HISS predicts that a regular Si-Si bond with added H and OH near the interface of Si4O5N2 on Si(001) (0.1 Å into the amorphous Si4O5N2 from interface 2) (remark: one site in one model; a lower state of another sort isn't counted; a lower structure may be missing; its depth differs with its charge; not checked against measurements) has a binding energy (positive if bound) relative to a free H atom and a free OH radical (charge 0 before and after) of 5.52 eV, a binding energy (positive if bound) relative to a free H atom and a free OH radical (Fermi level at the VBM of Si) of 5.52 eV, a binding energy (positive if bound) relative to a free H atom and a free OH radical (Fermi level at mid-gap of Si) of 5.52 eV and a binding energy (positive if bound) relative to a free H atom and a free OH radical (Fermi level at the CBM of Si) of 5.52 eV.
r2SCAN predicts that an O vacancy with added H and OH near the interface of HfO2/SiO2 on Si(001) (0.1 Å into the amorphous SiO2 from interface 1, the upper (001) face of Si against SiO2) (remark: one site in one model; a lower structure may be missing; not checked against measurements) has a binding energy (positive if bound) relative to a free H atom and a free OH radical (charge 0 before and after) of 6.19 eV, a binding energy (positive if bound) relative to a free H atom and a free OH radical (Fermi level at the VBM of Si) of 6.19 eV, a binding energy (positive if bound) relative to a free H atom and a free OH radical (Fermi level at mid-gap of Si) of 6.19 eV and a binding energy (positive if bound) relative to a free H atom and a free OH radical (Fermi level at the CBM of Si) of 6.19 eV.